{"formula": "LaMg5", "sg": "Cmmm", "xc": "r2SCAN", "atomic volume [Å^3/atom]": 25.9}
{"formula": "C12H11N2O8V", "sg": "P21/m", "xc": "r2SCAN+rVV10", "minimum H–O interatomic distance [Å]": 0.98, "minimum N–H interatomic distance [Å]": 1.06, "minimum H–C interatomic distance [Å]": 1.08, "minimum C–O interatomic distance [Å]": 1.22, "minimum N–C interatomic distance [Å]": 1.32, "minimum V–O interatomic distance [Å]": 1.62}